{"formula": "hydroxylated (-111) surface of monoclinic HfO2 with 2.3 terminal and 2.3 bridging OH groups per nm²", "case": "surface O atom (bonded to Hf, and to Hf of the adsorbate; 0.1 Å above the adsorbate-free surface's top heavy atom) beside reacted Hf(NEt2)4 (turned into C16H41HfN4 (with H from the slab, on O)), coverage = 0.57/nm2", "xc": "r2SCAN on r2SCAN+rVV10 geometries", "remark": "other products may be lower", "ground-state partial charge on O from Bader analysis [e]": -1.25, "Bader charge of O with the core hole (hole charge included) [e]": -0.76}
{"formula": "monoclinic zirconia", "case": "Ga_Zr–F_i complex, charge state -2, at the O site coordinated by 3 Zr at 2.05–2.16 Å", "xc": "DFT-r2SCAN", "Q_O (Bader, single atom at r = 2.9 Å from the defect centre) [e]": -1.32, "Q_O (Bader, single atom at r = 3.1 Å from the defect centre) [e]": -1.34, "Q_O (Bader, single atom at r = 3.2 Å from the defect centre) [e]": -1.29, "Q_O (Bader, single atom at r = 3.3 Å from the defect centre) [e]": -1.29, "Q_Zr (Bader, single atom at r = 3.5 Å from the defect centre) [e]": 2.68, "Q_O (Bader, single atom at r = 3.5 Å from the defect centre) [e]": -1.28}
{"formula": "ordered Hf0.5Zr0.5O2", "sg": "Pc, monoclinic", "case": "Ga_Hf–Ti_Hf complex, -1 charge state, polar o-phase, Hf and Zr ordered on alternate (001) planes", "xc": "DFT-r2SCAN", "Q_O (Bader, single atom at r = 1.0 Å from the defect centre) [e]": -1.18, "Q_O (Bader, single atom at r = 1.9 Å from the defect centre) [e]": -1.31, "Q_O (Bader, single atom at r = 2.4 Å from the defect centre) [e]": -1.32, "average partial charge from Bader analysis of 2 oxygen atoms 2.5 Å away from the defect center [e]": -1.29, "average partial charge from Bader analysis of 2 oxygen atoms 2.8 Å away from the defect center [e]": -1.33, "Q_O (Bader, single atom at r = 3.1 Å from the defect centre) [e]": -1.32}
{"formula": "pristine hexagonal La2O3(0001)", "case": "O atom (bonded to Ru, and to La of the surface; one of 3 alike) of intact adsorbed RuO4, coverage = 0.83/nm2", "xc": "r2SCAN on r2SCAN+rVV10 geometries", "ground-state partial charge on O from Bader analysis [e]": -0.69}